DFT results

Zr3SnSe6Te2 [P1], at 3 GPa / r²SCAN+D3(BJ) / volume: 26 Å³/atom
intermetallic NdNi4Sn [Cmmm] / PBEsol / calculated band gap: 0.0 eV
Zn6SnSSe6 [R3m] / r²SCAN+rVV10 / hole mass (harmonic mean over directions): 1.269 m_e
intermetallic Ca3Al2In4 [C2/m] / r2SCAN (remark: doubtful: this method may have relaxed the cell to another structure than the given one) / volume: 26 Å³/atom
CdS [R3m], at 4.5 GPa / HSE06 / change in volume: -6.346 %
BiN2F5 [Immm] / PET-OMat-S+D3(BJ) (machine-learned potential) / volume: 19 Å³/atom
In5Al2P5As2 [Imm2] / BEEF-vdW / calculated band gap: 0.8 eV
BaSrCo4P8 [P4/mmm], +3% biaxial strain in the (001) plane / r2SCAN (remark: doubtful) / energy relative to the unstrained cell: 19.24 meV/atom
PdCoCu4 [Pmmm] / PBEsol / net moment: 0.2 μB/atom
FeS (iron sulfide) [P-6m2] / r2SCAN (remark: not the ground state; doubtful) / bulk modulus: 95 GPa; vs observed: FeS (troilite): bulk modulus = 82 GPa (single crystal, isothermal, diamond-anvil XRD)
intermetallic Ti4FeAu3 [P4/mmm], +1.5% biaxial strain in the (110) plane / PBEsol / volume: 16 Å³/atom
Tl-2212 (Ba2CaCu2Tl2O8), +0.8% uniaxial strain along [100] / r2SCAN / lattice constant c: 29.94 Å / density: 7.301 g/cm³ / mean distance to the nearest neighbour: 2.107 Å / shortest distance from Cu to its first shell of neighbours: 1.918 Å / longest distance from Cu to its first shell of neighbours: 1.939 Å / mean transverse strain: -0.243 %; vs observed: unstrained Ba2CaCu2Tl2O8 (2212, I4/mmm): density = 7.46 g/cm³ (theoretical density of ideal crystal); unstrained Ba2CaCu2Tl2O8 (Tl2212, I4/mmm): a = 3.856, c = 29.26 Å (oxygen content 8+δ)
TiAlS3 [Pnma] / HSE06 / net moment: 0.2 μB/atom
O3-type NaCoO2 / r2SCAN / volume: 9 Å³/atom
intermetallic Mn3PtPdNi7 [Pmmm], at 3 GPa / LDA / density of states within about 0.4 eV of the Fermi level: 1.209 states/eV per atom / spin polarisation near the Fermi level: 23.61 % / largest spin moment on one atom: 3.046 μB
Zn2HfSiO6 [R3] / HSE06+BSE / refractive index at 589 nm with excitons: 2.018
Zr4RuSi4 (zirconium ruthenium silicide) [C2/m] / PET-OMat-S (machine-learned potential) (remark: without LO-TO splitting) / top optical phonon: 409 cm-1
intermetallic WPt5 [P4/mmm], at 5 GPa / r2SCAN / volume: 15 Å³/atom
Ga4SbAs3 [Cmc21] / PBEsol+D3(BJ) (remark: doubtful: it includes the strain energy of another functional's geometry) / energy of formation: -0.2 eV/atom
intermetallic Sr2PtPdPb4 [Amm2] / MS1 / density of states within about 0.2 eV of the Fermi level: 0.373 states/eV per atom
intermetallic La2FeIr4Sn3 [P-4m2] / r2SCAN / transverse speed of sound in a polycrystal: 1.754 km/s / elastic Debye temperature: 213.4 K
Hf3Nb4N7 (hafnium niobium nitride) [R-3m], at 6 GPa / PET-OMat-S (machine-learned potential) / volume: 11 Å³/atom
intermetallic Hf2OsAl3 [P63/mmc] / r2SCAN / elastic constant C33: 320.6 GPa / elastic constant C44: 125.0 GPa / Poisson's ratio (Hill average): 0.237 / longitudinal speed of sound in a polycrystal: 5.423 km/s / transverse speed of sound in a polycrystal: 3.185 km/s / elastic Debye temperature: 411.5 K
LiCe2RuO6 (lithium cerium ruthenium oxide) [C2/m] / PBEsol / net moment: 0.1 μB/atom